r²SCAN+rVV10 predicts that ZrMo2 (100) [Fd-3m] on MgSb2O6 (001) [P4_2/mnm], lattice match 2 has a shortest distance across of 1.95 Å and an interface dipole of -1.43 eV.
r²SCAN+rVV10 gives RuGa2 (001) [Fddd] on ZnSe (111)A [F-43m] a shortest distance across of 2.41 Å.
r²SCAN+rVV10 gives Co2MnGe (100) [Fm-3m] on SrTiO3 (100) [Pm-3m], lattice match 2 a shortest distance across of 1.87 Å and an interface dipole of -0.433 eV.
r²SCAN+rVV10 predicts that TiN (100) [Fm-3m] on CaF2 (110) [Fm-3m] has a shortest distance across of 2.12 Å and an interface dipole of 1.36 eV.
r²SCAN+rVV10 gives Pnma CaTiO3(010) on R-3c LaAlO3(01-12), fit 3 a shortest distance across of 1.80 Å.
r²SCAN+rVV10 gives Ir (100) [Fm-3m] on Sb2S3 (100) [Pnma] a shortest distance across of 2.25 Å and an interface dipole of 0.753 eV.
r²SCAN+rVV10 gives MoB (001) [I4_1/amd] on CaO (100) [Fm-3m] a shortest distance across of 2.02 Å and an interface dipole of 2.27 eV.
r²SCAN+rVV10 predicts that Ta2N (10-10) [P-31m] on FeP2 (010) [Pnnm] has a shortest distance across of 2.35 Å and an interface dipole of -0.938 eV.
r²SCAN+rVV10 gives TiO2 (101) [I4_1/amd] on SiO2 (110) [I-42d] a shortest distance across of 1.65 Å.
r²SCAN+rVV10 predicts that P63/mcm Mn5Ge3(0001) on P63mc InN(0001)A has a shortest distance across of 1.93 Å and an interface dipole of -0.683 eV.
r²SCAN+rVV10 gives Sc5Si3 (0001) [P6_3/mcm] on La2O3 (0001) [P-3m1] a shortest distance across of 2.02 Å and an interface dipole of 1.41 eV.
r²SCAN+rVV10 predicts that PtGe2 (110) [Pnnm] on Na2Te (110) [Fm-3m] has a shortest distance across of 2.73 Å and an interface dipole of 0.822 eV.
r²SCAN+rVV10 gives ScB2 (0001) [P6/mmm] on AlN (0001)B [P6_3mc], lattice match 2 a shortest distance across of 2.42 Å and an interface dipole of 0.291 eV.
r²SCAN+rVV10 predicts that Cu (100) [Fm-3m] on Y2Ti2O7 (100) [Fd-3m] has a shortest distance across of 1.94 Å and an interface dipole of 0.678 eV.
r²SCAN+rVV10 predicts that LiPb (10-11) [R-3m] on LiF (100) [Fm-3m] has a shortest distance across of 3.28 Å and an interface dipole of 0.371 eV.
r²SCAN+rVV10 gives ZrMo2 (110) [Fd-3m] on CaSnO3 (100) [Pnma] a shortest distance across of 2.03 Å and an interface dipole of 0.107 eV.
r²SCAN+rVV10 predicts that I4/mmm In(001) on P42/mnm MgTa2O6(100) has a shortest distance across of 2.42 Å and an interface dipole of -0.747 eV.
r²SCAN+rVV10 predicts that Mn5Ge3 (0001) [P6_3/mcm] on ZrS2 (0001) [P-3m1] has a shortest distance across of 2.54 Å and an interface dipole of -1.74 eV.
r²SCAN+rVV10 gives TaN (10-10) [P-6m2] on MgO (100) [Fm-3m] a shortest distance across of 2.06 Å and an interface dipole of 1.99 eV.
r²SCAN+rVV10 gives Au (100) [Fm-3m] on BaO (100) [Fm-3m] a shortest distance across of 3.05 Å and an interface dipole of 2.10 eV.
r²SCAN+rVV10 gives Ir (111) [Fm-3m] on InN (0001)A [P6_3mc] a shortest distance across of 1.95 Å and an interface dipole of 0.707 eV.
r²SCAN+rVV10 predicts that Co (10-10) [P6_3/mmc] on KMgF3 (100) [Pm-3m] has a shortest distance across of 2.19 Å and an interface dipole of 1.00 eV.
r²SCAN+rVV10 predicts that GaP (100) [F-43m] on SiO2 (001) [P4_12_12] has a shortest distance across of 1.82 Å and an interface dipole of -1.89 eV.
r²SCAN+rVV10 predicts that TiN (100) [Fm-3m] on Ir2P (100) [Fm-3m] has a shortest distance across of 2.17 Å and a contact potential of -2.30 eV.